DFT results

transition-state theory on optB88-vdW//r2SCAN+rVV10 (no better than guessing on published processes) run on H-passivated Si(100)-2×1 surface (one H per dimer atom) relative to amorphous SiO2 with 4.1 OH groups per nm², initial uptake of (cyclopentadienyl)tris(dimethylamido)hafnium with no inhibitor, precursor at 10 Pa (remark: r2SCAN+rVV10 missed its lab check on sticking probabilities; first steps on ideal surfaces, not a film's selectivity; one patch of a glass that a learned potential made; the slab has a lower form; this approach missed its lab check on selectivity) finished: log10 uptake rate ratio (H-terminated Si/SiO2) at 150 °C = -4.8, log10 uptake rate ratio (H-terminated Si/SiO2) at 250 °C = -5.1, log10 uptake rate ratio (H-terminated Si/SiO2) at 350 °C = -5.2
ωB97M-V/C-PCM//B3LYP-D4 run on Si-Si bond cleavage in Si(OH)3-SiH3 (a cluster model of silicon) by HF2⁻ in aqueous solution, 4 further explicit waters, etchant at 1 mol/L, associative path (remark: this method missed its lab check) finished: free energy of the pre-reaction complex with respect to the isolated reactants at 25 °C = 1.8 kJ mol⁻¹, G(TS1) − G(separated reactants) for Si–F formation at 25 °C = 45.2 kJ mol⁻¹, free energy of the adduct intermediate relative to the isolated reactants at 25 °C = 20.1 kJ mol⁻¹, ΔG(TS2) vs. separated reactants (Si–Si cleavage, 3 H transfers, 25 °C) = 43.5 kJ mol⁻¹, Gibbs free energy change from the separated reactants to the product complex at 25 °C = -118.7 kJ mol⁻¹
optB88-vdW//r2SCAN+rVV10 run on amorphous WO3 with an OH density of 4.1 nm⁻², as a model of native W oxide, reaction Ru(cymene)(chd) → C16H21Ru* + H* (by C-H scission; Ru(cymene)(chd) = (1,3-cyclohexadiene)(p-cymene)ruthenium), 1.46 nm² cell (remark: not checked against measurements; one patch of a glass that a learned potential made) finished: energy of the adsorbed products relative to the separated reactants = -0.24 eV
DD-PBE0 on HSE06 geometries run on 4H-carborundum, O_i-O_i associate, 4H polytype, charge -1, spin 1/2, about C1 symmetry, nucleus: Si with 1 O at 1.81 Å and 4 C at 1.90 to 2.00 Å, 2.0 Å from the atom with the most spin (remark: this charge is never the stable one) finished: Voronoi atomic spin population ρ = 0.013 electrons
r²SCAN run on a-InGaZnO4 (cooled at 3 K/ps) with interstitial H, charge -1, with H bonded to Zn at 1.76 Å, In at 1.98 Å, Zn at 2.12 Å, and 2.52 Å from the nearest O (remark: a learned potential made the glass; this method's wavenumbers just missed their lab check) finished: maximum harmonic vibrational wavenumber of H = 1223 1/cm, H Bader charge = -0.46 e
rev-vdW-DF2 run on single Ga-for-Mo substitution 1.2 Å deep in the Si-terminated (10-11) slab of hexagonal MoSi2, Ga relaxes off the site finished: height of Ga relative to the top atomic plane of the clean surface = -0.16 Å, off-site displacement of Ga = 1.25 Å, shortest Ga–Si distance = 2.59 Å, shortest Ga–Mo distance = 2.90 Å, net Bader charge of Ga = 0.22 e, largest shift in a host atom's position = 0.32 Å
r2SCAN ΔSCF on r2SCAN+rVV10 geometries run on clean (100) facet of the cubic polymorph of TaN (distorted structure), surface Ta atom (bonded to 5 N, and to F of the adsorbate; 0.5 Å below the adsorbate-free surface's top heavy atom; one of 2 alike) beside reacted CF4 (split into CF2 (on Ta) and 2 × F (on Ta)), coverage 0.65 per nm² (remark: its lab check passed, but had no case like this; the thin slab distorts; the surface is metastable, as it has a lower form; the slab is probably too thin, so it may be 0.4 eV off; other products may be lower) finished: tantalum 4f7/2 core-electron binding energy shift (ΔCEBE) from the same level in the substrate = 0.35 eV, initial-state contribution to the substrate-referenced tantalum 4f7/2 binding-energy shift = 0.13 eV, final-state (screening) contribution to the Ta 4f7/2 binding energy shift from the substrate line = 0.22 eV
PBEsol ΔSCF on r2SCAN+rVV10 geometries run on Ru(0001) surface with a 1/4 ML p(2×2) oxygen adlayer in hcp hollow sites, C atom (in C2H6NSi; bonded to 3 H and N; one of 2 alike) of reacted SiH3(NMe2) (split into C2H7NSi (on Ru) and 2 × H (on Ru)), coverage 0.99 per nm² (remark: its lab check passed, but had no case like this; other products may be lower; the hole is probably overscreened in this small cell) finished: C 1s XPS peak position on a Fermi-referenced binding-energy scale calibrated with one measured line = 285.88 eV
rev-vdW-DF2//r2SCAN+rVV10 run on O-Ru(CO)3(tmm·H)* on amorphous SiO2 (4.1 OH nm⁻²) formed by chemisorption of Ru(tmm)(CO)3 at a surface O-H site, reaction Ru(CO)3(tmm·H)* + H2 → RuH(CO)3* + tmm·H2, 1.45 nm² cell (remark: not checked against measurements; one patch of a glass that a learned potential made; the slab has a lower form) finished: ETS − EIS, with the adsorbed state as initial state (IS) = 1.20 eV, ETS − E(separated reactants) = 1.11 eV, energy of the adsorbed products relative to the separated reactants = 0.40 eV, reaction energy between isolated reactants and isolated products = 0.86 eV, E(separated products) − E(separated reactants), with the surface annealed = 0.35 eV, energy of desorption of the volatile product = 0.46 eV
rev-vdW-DF2 run on O adatom on Mo(110) precovered with 4.5 N(CH3)2 per nm², 1.12 nm² cell finished: net atoms-in-molecules (AIM) charge of the adsorbate = -1.09 e, change in surface work function after adsorption = 0.03 eV, largest harmonic frequency of the adsorbed species = 512 1/cm
r2SCAN+rVV10 run on amorphous HfO2 surface with an OH density of 6.7 nm⁻², inhibitor layer of methanethiol (bound by MeSH + OH* → CH3S* + H2O), 1.19 nm² cell (remark: this method missed its lab check on layers' densities and losses; one patch of a glass that a learned potential made) finished: full-layer coverage, until sites run out or further molecules gain over 0.5 eV less than the first = 3.3 molecules per nm²
a mean-field microkinetic model on RPBE//rev-vdW-DF2 (worse than guessing on published processes) run on thermally activated (plasma-free) ALD of Al3Ti on Al3Ti(110) with Al termination, exposures in the order TiBr4, Al(CH3)2Cl, H2, doses: 10 Pa for 2 s then 100 Pa for 10 s then 100 Pa for 10 s, with 5 s purges (remark: this model missed its lab check; saturation is unsure, as dense layers rebuild the surface; etching, with solid C favoured; that may be false, as this functional puts deposition too far uphill; the amount may depend on the film's assumed reach; the co-reactant alone keeps depositing its own metal) finished: net growth per cycle (GPC) of Al at 300 °C = -11 atoms/nm², net growth per cycle (GPC) of Ti at 300 °C = -3.8 atoms/nm²
PBEsol run on H at the Σ3 (112)[1-10] symmetric tilt grain boundary in bcc W, one solute atom per 0.74 nm² (remark: the same calculation in r2SCAN missed its lab check) finished: solute binding energy at the most stable site relative to an interstitial site in bulk W, negative if bound = -0.67 eV
PBEsol run on nickel monoaluminide (Pm-3m), Ni randomly substituted for Al, 11.8 per 100 lattice sites, or 24% of the Al sites (remark: a cell changed shape, which a film might not allow) finished: ρ_calc = 6.82 g/cm3, relative volume difference from the pristine crystal with the same number of sites (uncertain by 0.5 percentage points or more) = -2.8 %
RPBE run on Cu (fcc) sigma-9 (221)[1-10] symmetric tilt boundary containing Sc, one solute atom per 0.77 nm² (remark: only its sign in r2SCAN was checked against measurements) finished: ΔW_sep per solute atom (Rice-Wang), as-cleaved solute site, negative for embrittlement = 0.33 eV
r2SCAN on HSE06 geometries run on monoclinic zirconium(IV) oxide, Al_Zr center, charge +1, spin 1, about C1 symmetry, nucleus: Zr with 7 O at 2.03 to 2.28 Å, 2.28 Å from the atom with the most spin (remark: a lower, rearranged state exists; the isotropic part is numerically unsure by about 3 MHz; the isotropic part lacks core polarization; in a test radical the isotropic part was over 25% off the all-electron value) finished: isotropic hyperfine parameter a for zirconium-91 = 8.74 MHz
LAK on r2SCAN geometries run on non-crystalline In-Ga oxide of metal composition In:Ga = 1:5, In atom (bonded to 6 O; 3.35 Å from the defect) at an O vacancy (charge 0; the missing O was bonded to 2 In and 2 Ga; nearest metals In at 2.0 Å, In at 2.0 Å, Ga at 2.1 Å, Ga at 2.5 Å and Ga at 3.1 Å) (remark: such values missed their lab check, which had only other elements; a learned potential made the glass) finished: ¹¹⁵In nuclear quadrupole coupling constant (C_Q) = -414 MHz
r2SCAN + T-matrix and Boltzmann transport run on c-elemental silicon, W_i center, neutral (remark: this method missed its lab check; rough, as it's largely extrapolated to long waves) finished: 300 K lattice thermal conductivity at a defect density of 1E21 cm-3 = 13.8 W/m·K
ωB97M-V/SMD//B3LYP-D4 run on the aqueous cleavage of the Si-N bond of Si(CH3)(NH2)2-NHSiH3 (a cluster model of SiCN) by HF2⁻, 3 further explicit waters, etchant at 1 mol/L, associative path (remark: this method missed its lab check) finished: electronic energy change from the isolated reactants to intermediate 3 (adduct) = -62.1 kJ mol⁻¹, TS4 electronic energy relative to infinitely separated reactants (Si-N bond scission) = -54.3 kJ mol⁻¹, ΔEel(separated reactants → product complex) = -75.2 kJ mol⁻¹
PBE0-D3(BJ)//ωB97X-D3(BJ) run on gas-phase dissociative electron attachment e⁻ + SnCl3(SMe) → SnCl2(SMe) + Cl⁻ (remark: not checked against measurements) finished: thermodynamic energy threshold E_thr at 0 K = -0.02 eV
r2SCAN+rVV10//rev-vdW-DF2 run on the reaction HfH* → Hf* + H* on Hf/N-terminated HfN(100) (remark: the same calculation in rev-vdW-DF2 missed its lab check; the program warned about an electronic state) finished: activation energy (Ea) relative to the adsorbed reactant state = 0.95 eV
rev-vdW-DF2 run on Ta in place of one Si atom in the top plane of the Ru/Si-terminated CsCl-type RuSi(110) surface (remark: this method missed its lab check on pure metals) finished: energy to replace one silicon atom with tantalum using the elemental solids as reservoirs = 0.52 eV, impurity segregation energy, E(this site) − E(same site type 4.2 Å deep) = 0.12 eV
r²SCAN run on copper dialuminide (I4/mcm), Ir_Al center finished: Ir Bader charge = -2.24 e, local magnetic moment on Ir = 0.0 Bohr magnetons, relaxation volume ΔV_rel = -4.9 Å3, minimum Ir-Al distance = 2.47 Å, minimum Ir-Cu distance = 2.71 Å
r2SCAN+rVV10 run on monoclinic ZrO2, space group P21/c, with Sr on 3.12% and W on 3.12% of cation sites, stress-free, one quasi-random Zr30SrWO64 cell finished: mean Bader charge on Sr atoms = 1.58 e, mean Bader charge on Zr atoms = 2.68 e, mean Bader charge on W atoms = 3.13 e, mean Bader charge on O atoms = -1.33 e